Computed values

## La2GdAg (I4/mmm)
r²SCAN results
formation energy: -0.10 eV/atom